Q: What does r2SCAN give for Co_{Mn} in VMnAl2 intermetallic (space group P4/mmm, no. 123) (substituted fraction x = 1/8) (remark: doubtful)?
A: The electronic DOS in a window of about ±0.4 eV centered on the Fermi energy is 0.528 states/eV per atom, the spin polarization P close to the Fermi level is -16.16 %, the total spin magnetic moment of the cell is 20.22 Bohr magnetons and the highest spin moment of any atom is 2.836 Bohr magnetons.

Task: estimate the r2SCAN result for Cd substituting for Al (site 3 of 3) in RuNi4Al5 (space group P4/mmm) (1 in 20).
Answer: electronic DOS in a window of about ±0.4 eV centered on the Fermi energy 0.446 states/eV per atom

Task: estimate the PBEsol result for TiMnCo4 intermetallic (space group F-43m, no. 216).
Answer: electronic DOS in a window of about ±0.4 eV centered on the Fermi energy 1.175 states/eV per atom, spin polarization P close to the Fermi level -39.86 % and highest spin moment of any atom 3.379 Bohr magnetons

Task: estimate the LDA result for I substituting for Te in TaSiTe (space group P4/nmm) (1 in 8).
Answer: electronic DOS in a window of about ±0.4 eV centered on the Fermi energy 0.464 states/eV per atom

Task: estimate the HSE06 result for Hf_{Zr} in Zr6GaBi intermetallic (space group Pm-3, no. 200) (substituted fraction x = 1/24).
Answer: electronic DOS in a window of about ±0.4 eV centered on the Fermi energy 0.953 states/eV per atom

Task: estimate the LDA result for a neutral La vacancy in La2RhPtP2 (space group P3m1) (54-atom cell).
Answer: electronic DOS in a window of about ±0.4 eV centered on the Fermi energy 0.515 states/eV per atom

Task: estimate the PBEsol result for Si substituting for C in ScMnFe2C (space group P4/mmm) (1 in 8).
Answer: electronic DOS in a window of about ±0.4 eV centered on the Fermi energy 0.983 states/eV per atom and highest spin moment of any atom 1.603 Bohr magnetons

Task: estimate the r2SCAN result for neutral V_{Al} in MnCo2Al intermetallic (space group P4/mmm, no. 123) (periodic cell with 32 atoms).
Answer: electronic DOS in a window of about ±0.4 eV centered on the Fermi energy 0.559 states/eV per atom, spin polarization P close to the Fermi level 2.60 %, total spin magnetic moment of the cell 43.5 Bohr magnetons and highest spin moment of any atom 3.216 Bohr magnetons

Task: estimate the r2SCAN result for Ru_{Ir} in lanthanum iridium oxide (LaIrO4) (space group P21/c, no. 14) (substituted fraction x = 1/4) (remark: doubtful: the cells may be in different spin or electronic states, so their differences needn't come from the stated change).
Answer: electronic DOS in a window of about ±0.4 eV centered on the Fermi energy 0.304 states/eV per atom

Task: estimate the r2SCAN result for S7SeSnW3 (space group P3m1, no. 156).
Answer: electronic DOS in a window of about ±0.4 eV centered on the Fermi energy 0.047 states/eV per atom

Q: What does HSE06 give for neutral V_{Sc} in ScZn2 intermetallic (space group P-62m, no. 189) (periodic cell with 27 atoms)?
A: The electronic DOS in a window of about ±0.4 eV centered on the Fermi energy is 0.463 states/eV per atom.

Q: What does HSE06 give for neutral Ga_{Mg} (12-fold site) in Mg4CuGa intermetallic (space group C2/c, no. 15) (periodic cell with 24 atoms)?
A: The electronic DOS in a window of about ±0.4 eV centered on the Fermi energy is 0.307 states/eV per atom.

Task: estimate the PBEsol result for Hf_{Ti} (next to 12 Co, 2 Ta and 2 Ti) in Ti3TaCo8 intermetallic (space group P-4m2, no. 115) (substituted fraction x = 1/6).
Answer: electronic DOS in a window of about ±0.4 eV centered on the Fermi energy 1.380 states/eV per atom, spin polarization P close to the Fermi level -5.35 % and highest spin moment of any atom 0.167 Bohr magnetons

Task: estimate the r2SCAN result for Cr_{Ti} in H-phase AlNTi2 (substituted fraction x = 1/16).
Answer: electronic DOS in a window of about ±0.4 eV centered on the Fermi energy 0.418 states/eV per atom, spin polarization P close to the Fermi level -1.02 %, total spin magnetic moment of the cell 1.496 Bohr magnetons and highest spin moment of any atom 2.161 Bohr magnetons

Task: estimate the r²SCAN+SOC result for Ag_{Pt} (site 1 of 3) in barium platinum gallium antimonide (Ba2Pt4Ga3Sb) (space group C222, no. 21) (substituted fraction x = 1/12).
Answer: electronic DOS in a window of about ±0.4 eV centered on the Fermi energy 0.395 states/eV per atom

Q: What does HSE12 give for N_{Se} (3-fold site) in lanthanum rhodium selenide (LaRh6Se8) (space group R-3, no. 148) (substituted fraction x = 1/16)?
A: The electronic DOS in a window of about ±0.4 eV centered on the Fermi energy is 0.306 states/eV per atom.

Q: What does r2SCAN give for neutral V_{Y} in La3Y2Sn3 intermetallic (space group P63/mcm, no. 193) (periodic cell with 32 atoms)?
A: The electronic DOS in a window of about ±0.4 eV centered on the Fermi energy is 0.774 states/eV per atom.

Q: What does r2SCAN give for Sb substituting for Ge in Zr4Ni7Ge6 (space group Im-3m) (1 in 12)?
A: The electronic DOS in a window of about ±0.4 eV centered on the Fermi energy is 0.752 states/eV per atom.

Q: What does r2SCAN give for neutral C_{Zn} in manganese zinc carbide (Mn3ZnC2) (space group P63/mmc, no. 194) (periodic cell with 48 atoms)?
A: The electronic DOS in a window of about ±0.4 eV centered on the Fermi energy is 0.425 states/eV per atom, the spin polarization P close to the Fermi level is -27.08 %, the total spin magnetic moment of the cell is 57.39 Bohr magnetons and the highest spin moment of any atom is 2.759 Bohr magnetons.

Q: What does HSEsol give for Mn substituting for Ti in Ti2Co3Ni (space group R-3m) (1 in 8) (remark: doubtful: the cells may be in different spin or electronic states, so their differences needn't come from the stated change)?
A: The electronic DOS in a window of about ±0.4 eV centered on the Fermi energy is 0.521 states/eV per atom.

Task: estimate the PBEsol result for Cd_{In} in Sc3In2Al intermetallic (space group P4/mmm, no. 123) (substituted fraction x = 1/8).
Answer: electronic DOS in a window of about ±0.4 eV centered on the Fermi energy 0.815 states/eV per atom

Q: What does PBEsol give for double perovskite CoMoO6Sr2 (space group I4/m, no. 87) (remark: not the ground state)?
A: The electronic DOS in a window of about ±0.4 eV centered on the Fermi energy is 0.336 states/eV per atom, the spin polarization P close to the Fermi level is -72.38 % and the highest spin moment of any atom is 2.578 Bohr magnetons.

Task: estimate the PBEsol+SOC result for TiNbFe4 intermetallic (space group P-3m1, no. 164) (remark: doubtful).
Answer: electronic DOS in a window of about ±0.4 eV centered on the Fermi energy 1.306 states/eV per atom, highest spin moment of any atom 0.711 Bohr magnetons and max. abs. orbital moment on a single atom 0.027 Bohr magnetons

Q: What does WC give for ZrSc2Pt3Zn3 intermetallic (space group Amm2, no. 38)?
A: The electronic DOS in a window of about ±0.4 eV centered on the Fermi energy is 0.696 states/eV per atom.